First-principles data

We ran PBE0-D3(BJ)/SMD//B3LYP-D4 with no outer waters on the conversion of [Sn(C$_{2}$H$_{3}$O$_{2}$)(OH)$_{3}$(H$_{2}$O)$_{2}$] to [Sn(C$_{2}$H$_{3}$O$_{2}$)$_{2}$(OH)$_{2}$(H$_{2}$O)$_{2}$] in water with uptake of C$_{2}$H$_{4}$O$_{2}$ and release of H$_{2}$O (ligand, in any protonation state: acetate) (remark: not checked against measurements, and ωB97M-V/SMD's mean absolute error on binding constants is 9.3 log units) and found that its log10 of the equilibrium constant at 25 °C is 2.6.

When the reaction of [Si(C$_{3}$H$_{2}$O$_{4}$)(OH)$_{4}$]²⁻ with C$_{3}$H$_{4}$O$_{4}$ in water to give [Si(C$_{3}$H$_{2}$O$_{4}$)$_{2}$(OH)$_{2}$]²⁻ plus 2 H$_{2}$O (ligand, in any protonation state: malonate) is calculated with PBE0-D3(BJ)/SMD//B3LYP-D4 with 12 explicit outer waters (remark: not checked against measurements, and ωB97M-V/SMD's mean absolute error on binding constants is 2.5 log units; a species often fell apart among outer waters), the log10 of the equilibrium constant at 25 °C is 6.6.

We ran LC-ωPBE-D3(BJ)/SMD//B3LYP-D4 with no outer waters on the aqueous ligand exchange reaction [TiO(C$_{3}$H$_{2}$O$_{4}$)(OH)$_{2}$]²⁻ + C$_{3}$H$_{4}$O$_{4}$ → [Ti(C$_{3}$H$_{2}$O$_{4}$)$_{2}$(OH)$_{2}$]²⁻ + H$_{2}$O (ligand, in any protonation state: malonate) (remark: not checked against measurements, and ωB97M-V/SMD's mean absolute error on binding constants is 9.3 log units) and found that its log10 of the equilibrium constant at 25 °C is 12.8.

We ran ωB97M-V/SMD//B3LYP-D4 with 12 explicit outer waters on the reaction of [Hf(OH)$_{6}$]²⁻ with C$_{7}$H$_{6}$O$_{3}$ in water to give [Hf(C$_{7}$H$_{4}$O$_{3}$)(OH)$_{4}$]²⁻ plus 2 H$_{2}$O (ligand, in any protonation state: salicylate) (remark: not checked against measurements, and ωB97M-V/SMD's mean absolute error on binding constants is 2.5 log units; a structure keeps a stray imaginary mode) and found that its log10 of the equilibrium constant at 25 °C is 13.1 and its standard Gibbs energy of reaction at 25 °C is -75.0 kJ/mol.

We ran DLPNO-CCSD(T)/CBS//B3LYP-D4 plus ωB97M-V/SMD solvation with no outer waters on the aqueous equilibrium [Sb(OH)6]⁻ + C6H6O2 ⇌ [Sb(C6H4O2)(OH)4]⁻ + 2 H2O (ligand, in any protonation state: catecholate) (remark: not checked against measurements, and ωB97M-V/SMD's mean absolute error on binding constants is 9.3 log units) and found that its log10 of the equilibrium constant at 25 °C is 8.1.

We ran r2SCAN-D4/SMD//B3LYP-D4 with 12 explicit outer waters on the conversion of [Hf(OH)$_{4}$(H$_{2}$O)$_{2}$] to [Hf(C$_{4}$H$_{5}$NO$_{4}$)(OH)$_{2}$(H$_{2}$O)$_{3}$] in water with uptake of C$_{4}$H$_{7}$NO$_{4}$ and release of H$_{2}$O (ligand, in any protonation state: iminodiacetate) (remark: not checked against measurements, and ωB97M-V/SMD's mean absolute error on binding constants is 2.5 log units) and found that its log10 of the equilibrium constant at 25 °C is 9.8.

We ran ωB97M-V/SMD//B3LYP-D4 with 12 explicit outer waters on the reaction of [Ru(OH)$_{4}$(H$_{2}$O)$_{2}$] with C$_{2}$H$_{2}$O$_{4}$ in water to give [RuO(C$_{2}$O$_{4}$)(H$_{2}$O)$_{3}$] and 2 H$_{2}$O (ligand, in any protonation state: oxalate) (remark: not checked against measurements, and ωB97M-V/SMD's mean absolute error on binding constants is 2.5 log units) and found that its log10 of the equilibrium constant at 25 °C is 8.3 and its standard Gibbs energy of reaction at 25 °C is -47.2 kJ/mol.

We ran DLPNO-CCSD(T)/CBS//B3LYP-D4 plus ωB97M-V/SMD solvation with no outer waters on the reaction of [Zr(OH)$_{4}$(H$_{2}$O)$_{2}$] with C$_{4}$H$_{7}$NO$_{4}$ in water to give [Zr(C$_{4}$H$_{5}$NO$_{4}$)(OH)$_{2}$(H$_{2}$O)$_{2}$] and 2 H$_{2}$O (ligand, in any protonation state: L-aspartate) (remark: not checked against measurements, and ωB97M-V/SMD's mean absolute error on binding constants is 9.3 log units) and found that its log10 of the equilibrium constant at 25 °C is 10.0.